Computed values

ScAl3O6 (P-3m1) (at 12 GPa) was studied in LDA, where its mean electronic relative permittivity equals 3.688. Within MACE-MPA-0 (machine-learned potential), silver hydride (P63mc) is found to have a volume of 11.5 Å³ per atom. Within PBE, Hf2ZrTiSi4 (Pm) (+1.5% biaxial strain in the (100) plane, other dimensions held) is found to have a density of states within about 0.2 eV of the Fermi level of 0.255 states/eV per atom. Sr2IrVO6 (I4/m) (+3% biaxial strain in the (110) plane) was studied in r2SCAN, where its calculated band gap equals 0.43 eV. CsAuTe (Pmma) (-2.4% biaxial strain in the (001) plane) was studied in PBEsol (remark: without LO-TO splitting), where its highest zone-center phonon equals 202 cm⁻¹. Pd8PI (P-4) (-2% uniaxial strain along [110]) was studied in PET-MAD-S 1.6 (machine-learned potential), where its volume equals 16.3 Å³ per atom. Ti5HfCN5 (Cm) (-0.5% uniaxial strain along [100]) was studied in BLYP, where its density of states within about 0.4 eV of the Fermi level equals 0.372 states/eV per atom. Within PBE, Ge3P4 (P63/m) is found to have a lowest optical phonon at the zone centre (negative if imaginary) of -176.6 cm⁻¹.